| Crystal | Symmetry | Functional | Result |
|---|---|---|---|
| Cr2 Ga1 O8 Tl1 | P-3m1, trigonal | r2SCAN+SOC | spin-splitting energy ΔE (VB) 0.00 meV; VB spin-splitting coefficient α 0.00 eV Å; conduction-band spin splitting 0.00 meV; coefficient α of the linear-in-k spin splitting in the conduction band 0.00 eV Å |
| I6 Li1 V2 | C2, monoclinic | r2SCAN+U+rVV10 | number of electrons in occupied 3d states per V atom 3.6; band center ε_3d − E_VBM of occupied V states -1.52 eV; number of electrons in occupied 5p states per I atom 5.4; band center ε_5p − E_VBM of occupied I states -2.39 eV |
| In1 Th2 | I4/mcm, tetragonal | r²SCAN | number of electrons in occupied 6d states per Th atom 2.9; occupied Th 6d band center relative to the Fermi level -1.25 eV; number of electrons in occupied 5f states per Th atom 0.3; occupied Th 5f band center relative to the Fermi level -0.83 eV; number of electrons in occupied 5s states per In atom 1.1; occupied In 5s band center relative to the Fermi level -5.63 eV |
| Al2 Hf1 Ir2 Mn2 Ti1 | P-4m2, tetragonal | r²SCAN | number of electrons in occupied 5d states per Ir atom 8.0; band center ε_5d − E_VBM of occupied Ir states -3.52 eV; number of electrons in occupied 3p states per Al atom 2.6; band center ε_3p − E_VBM of occupied Al states -3.66 eV |
| Br6 Cs1 H1 Pd1 | P-1, triclinic | r2SCAN+rVV10 | dNN(H–Br) 1.71 Å; dNN(Pd–Br) 2.48 Å; dNN(Cs–Br) 3.64 Å |
| Al1 Fe2 | I4/mmm, tetragonal | r²SCAN | density of electronic states at εF 0.41 per eV per atom |
| MgZn2O3 | Cc | r2SCAN shifted to the HSE06 gap | E_onset (direct absorption, α = 1/μm) 3.28 eV; calculated E_onset − Eg 0.03 eV; E_onset (direct absorption, α = 10/μm) 3.97 eV; coefficient of direct absorption for 589 nm light 0.00 per μm; ideal solar cell efficiency η (thickness L = 0.5 μm, direct absorption) 2.4 % |
| Ir6 Mn1 Mo1 | P4/mmm, tetragonal | r²SCAN | reflectivity (450 nm) 68 %; reflectivity (550 nm) 68 %; reflectivity (633 nm) 68 %; reflectivity (650 nm) 68 % |
| Ag2 In1 Rh1 Sc4 | R-3m, rhombohedral | r²SCAN | bare plasma frequency ωpl 3.89 eV; rms electron group velocity at EF 4.20 ×10⁵ m/s; ρ0 × λ 14.3 ×10⁻¹⁶ Ω m²; lowest free-carrier plasma energy 3.51 eV; maximum plasma energy ħω_p 4.07 eV; ρ0λ along the best axis 13.1 ×10⁻¹⁶ Ω m² |
| Ba2 Br5 K1 | Immm, orthorhombic | r2SCAN+rVV10 shifted to the HSE06 gap | refractive index n along [100] at λ = 589 nm 1.76; n (E ∥ b, λ = 589 nm) 1.78; n (E ∥ c, λ = 589 nm) 1.80 |
| Hg1 In3 K1 | I4mm, tetragonal | r²SCAN | Vzz(K) 0.63 ×10²¹ V/m²; quadrupole asymmetry parameter for potassium 0.00; unsigned quadrupole coupling constant (QCC) of K 0.916 MHz; highest pure quadrupole resonance frequency of potassium 0.458 MHz |
| La2IrCu3Sn4 | P-4m2 | r²SCAN | calculated band gap with SOC 0.00 eV |